With DFT-HSE06, we obtain for trigonal ScAlN2 (11-20) (P3m1, #156) (film 5.0 angstroms in thickness) an ionization energy of 4.90 eV.